Compound	Symmetry	System	Theory	Remark	Result
Si	Fd-3m	Ga substituting for Si at the 30° Shockley partial, Burgers vector 1/6⟨112⟩, line along ⟨110⟩, glide plane (111), core structure: glide set, with its core atoms paired along the line, one defect per 15.4 Å of line	HSE06 on r²SCAN geometries	the same calculation in r2SCAN missed its lab check	defect–dislocation binding energy for q = -1, positive for attraction 0.27 eV
W	Im-3m	Zn substituting for W at a ⟨100⟩ edge dislocation, slip vector ⟨100⟩ on (011), line sense along ⟨011⟩, one defect per 8.9 Å of dislocation length	RPBE on PBEsol geometries	the same calculation in r2SCAN missed its lab check	defect–dislocation interaction energy, with attraction counted as positive 1.54 eV
AsGa	F-43m	As substituting for Ga at the core of the As-core 90° Shockley partial, Burgers vector 1/6⟨112⟩, line along ⟨110⟩, glide plane (111), core structure: glide set, with the double-period reconstruction, one defect per 16.0 Å of line	HSE06 on r²SCAN geometries	the same calculation in r2SCAN missed its lab check in Si; includes the potential of a charged line, which depends on the cell	binding energy to the dislocation (positive = attractive) at a Fermi level 0.25 eV above the VBM 0.35 eV; binding energy to the dislocation (positive = attractive) at a Fermi level 1.11 eV above the VBM 2.20 eV
Mo	Im-3m	interstitial B at the 1/2⟨111⟩ edge dislocation, Burgers vector 1/2⟨111⟩, line along ⟨112⟩, glide plane (110), one defect per 7.7 Å of line	RPBE on PBEsol geometries	the same calculation in r2SCAN missed its lab check in other metals	defect–dislocation interaction energy, with attraction counted as positive 2.17 eV
CSi	P6_3mc	C-site vacancy at the core of the Si-core basal 30° partial (Shockley type), 4H polytype, Burgers vector 1/3⟨1-100⟩, line along ⟨11-20⟩, glide plane (0001), core structure: glide set, with its core atoms paired along the line, one defect per 12.3 Å of line	dielectric-dependent r²SCAN hybrid on r²SCAN geometries	the same calculation in r2SCAN missed its lab check in Si	binding energy to the dislocation (positive = attractive) for a mid-gap Fermi level, charge state 0 at the core and +2 in the bulk 2.18 eV
Rh	Fm-3m	substitutional Si (Rh site) at the 1/2⟨110⟩ dislocation of edge character, dislocation with b = 1/2⟨110⟩ lying along ⟨112⟩ in the (111) slip plane, defect–image distance 9.3 Å along the line	GGA-PBEsol	the same calculation in r2SCAN missed its lab check in other metals	defect–dislocation interaction energy, with attraction counted as positive 0.63 eV
Ge	Fd-3m	Co on Ge's site at the 90° Shockley partial, Burgers vector 1/6⟨112⟩, line along ⟨110⟩, glide plane (111), core structure: glide set, with the double-period reconstruction, one defect per 16.1 Å of line	HSE06 on r²SCAN geometries	the same calculation in r2SCAN missed its lab check in Si; an electronic state is unsure	binding energy to the dislocation (positive = attractive) at a Fermi level 0.04 eV above the VBM 0.86 eV; binding energy to the dislocation (positive = attractive) at a Fermi level 0.61 eV above the VBM 0.58 eV
GaN	P6_3mc	Si substituting for Ga at a c-type threading screw dislocation (TSD), pure screw, b = [0001] along its own line, minimum-energy core found, single defect in a cell 10.4 Å long along the line	r2SCAN meta-GGA	this method missed its lab check in Si	binding energy to the dislocation (positive = attractive) at a Fermi level 1.02 eV above the VBM 0.47 eV; binding energy to the dislocation (positive = attractive) at a Fermi level 2.25 eV above the VBM 0.76 eV